Computed values

Formula & Symmetry & Functional & Result \\
\hline
Mn₃VO₆ & Cmc2₁ & r²SCAN+U & E_form -2.2 eV/atom \\
Sr₂CaAl & P4/mmm & DFT-r2SCAN & ρλ product along the least favorable axis 24.1 ×10⁻¹⁶ Ω m² \\
C₂₂H₃₂CuF₂N₄O₆ & P1̄ & r²SCAN+rVV10 & depth of the opposite-spin VBM below the overall VBM 0.34 eV; conduction band edge splitting ΔE_c between spin channels 1.01 eV \\
Y₃CrAl₃Ge₂ & P6̄2m & DFT-r2SCAN & principal component of the electric field gradient at the yttrium site -2.08 ×10²¹ V/m²; quadrupole asymmetry parameter for yttrium 0.76; principal component of the electric field gradient at the chromium site -2.32 ×10²¹ V/m²; quadrupole asymmetry parameter for chromium 0.00; unsigned quadrupole coupling constant (QCC) of Cr 8.41 MHz; highest NQR transition frequency for Cr 4.21 MHz \\